formula  theory  remark  Ea from the adsorbed reactant [eV]
Ti(NH₂)(HF)F* fragmentation step giving Ti(NH₂)F* + HF* on a TiN(100) slab with an N/Ti mixed termination  optB88-vdW//rev-vdW-DF2  the same calculation in rev-vdW-DF2 missed its lab check; freeing the products takes more than this barrier; a reactant or product has no intact minimum  0.18